Simulation summary

Crystal; System; Functional; Remark; Result
freestanding (101)-oriented HfO2 thin film 4 cation layers thick, cut from the ferroelectric orthorhombic Pca2_1 phase; P_s along c, 1×2 surface mesh, O²⁻ added to and removed from the positive and negative faces respectively, 1 each per 73 Å² cell; r²SCAN+rVV10; "the same calculation in HSE06 missed its lab check; it may have no barrier to the lower form; only metastable; the k-mesh can miss a band edge"; "bulk-referenced ionization potential of the positively polarized surface 7.03 eV; bulk-referenced IP on the negative side of the polarization 7.05 eV"
freestanding ZrO2 membrane with (-101) faces and 8 cation layers, derived from the monoclinic P21/c polymorph; surface loading of 1 NH3 for every 35 Å² of each face; r²SCAN+rVV10; "the same calculation in HSE06 missed its lab check; sensitive to the arrangement of H; the k-mesh can miss a band edge"; bulk-referenced ionization potential (average of the two surfaces) 5.62 eV
a free-standing (010) film of 6 cation layers cut from antipolar orthorhombic (Pbca) Hf0.5Zr0.5O2; indexed on a 10.0 × 5.2 × 5.1 Å cell, Hf and Zr in alternate planes, at +1.5% biaxial strain, bare; r²SCAN+rVV10; "not checked against measurements; the k-mesh can miss a band edge"; "IP (surface with the higher vacuum level) 8.14 eV; ionization energy of the surface with the lower vacuum level 8.09 eV; higher-vacuum-level-side electron affinity 4.54 eV; electron affinity (E_vac − E_C), lower-E_vac surface 4.49 eV; calculated band gap (counting any surface states) 3.60 eV"